Calculated properties

Task: estimate the WC result for a (100) film of YZrGe (about 8 Å thick (on the ordered crystal's own axes)).
Answer: calculated band gap 0.00 eV